Simulation summary

[transition-state theory on rev-vdW-DF2//r2SCAN+rVV10] GaAs(110), outermost Ga atoms each bonded to one OH, outermost As atoms each bonded to one H, reaction O-H* + Ti(NMe2)4 → O-Ti(NMe2)3* + HNMe2 (first ligand exchange), 1.35 nm² cell (remark: r2SCAN+rVV10 missed its lab check on barriers): log10 of the rate constant of crossing the barrier in s⁻¹ (from the adsorbed state, 100 °C) = 10.2, log10 of the rate constant of crossing the barrier in s⁻¹ (from the adsorbed state, 200 °C) = 10.6, log10 of the rate constant of crossing the barrier in s⁻¹ (from the adsorbed state, 300 °C) = 10.9, log10 of the rate constant of crossing the barrier in s⁻¹ (from the adsorbed state, 400 °C) = 11.1
[PBEsol] Co (Fm-3m), free-standing 1.1 nm thick (110) film, 9 atomic layers, 300 K, current along [1-10], by projection on atomic spheres (remark: a lower magnetic state may have been missed): share of the ballistic conductance (layer 1 from the top) = 11.3 %, share of the ballistic conductance (layer 2 from the top) = 10.1 %, share of the ballistic conductance (layer 3 from the top) = 12.1 %, share of the ballistic conductance (layer 4 from the top) = 10.7 %, share of the ballistic conductance (layer 5 from the top) = 11.7 %
[r2SCAN] Ru (P63/mmc), Mn-C pair (Mn on Ru's site and interstitial C), 96-site supercell, 4.50 Å apart, sharing 1 host neighbour, C beside 6 Ru (remark: the functionals find different magnetic states): magnetic moment of Mn = 3.17 μB, magnetic moment of C = 0.01 μB
[PBEsol ΔSCF on r2SCAN+rVV10 geometries] bare Cu(111), S atom (bonded to H and C, and to Cu of the surface) of intact adsorbed HexSH, coverage 0.67 per nm² (remark: its lab check passed, but had no case like this): core-level S 2p3/2 binding energy (from the Fermi level, calibrated to one measured line) = 163.53 eV
[HSE06] H interstitial near the HfO2/GaAs(110) interface, 0.0 Å into the GaAs from interface 2, the lower (110) face of GaAs against HfO2, bonded to 1 H at charge +1, bonded to 1 Hf at charge -1 (remark: one site in one model; the defect moves or rebonds away from this site): net spin moment (charge state 0) = 1 μB, length of the H atom's shortest bond, to H (charge state 0) = 0.757 Å, intrinsic atomic orbital (IAO) charge of the H atom (charge state 0) = 0.04 e, largest Hirshfeld spin of one atom, on Ga (charge state 0) = 0.40 μB
[rev-vdW-DF2] clean GaN(10-10) surface, ordered monolayer of the carboxylic acid C12H24O2 (R-COOH → RCOO* + H*, R = undecyl, H* on a surface anion), 2.43 molecules per nm², 2 per cell: number of gauche bonds in the tails = 0 per cell, mean number of bonds to the surface = 2 per molecule, mean bond length from the molecule's O to the surface's Ga = 1.99 Å
[r2SCAN+rVV10] single Ir adatom on the Pt(100) surface (remark: this method missed its lab check on metal adatoms; functionals disagree on its spin): adsorption energy from the free atom (negative if bound) = -6.199 eV
[HISS] cubic AlAs, vanadium atom occupying an aluminum lattice site, net spin 2 μB at charge 0 and 3 μB at charge -1 (remark: such values missed their lab check): emission width at 0 K (electron capture at charge 0) = 0.17 eV, emission width at 0 K (hole capture at charge -1) = 0.17 eV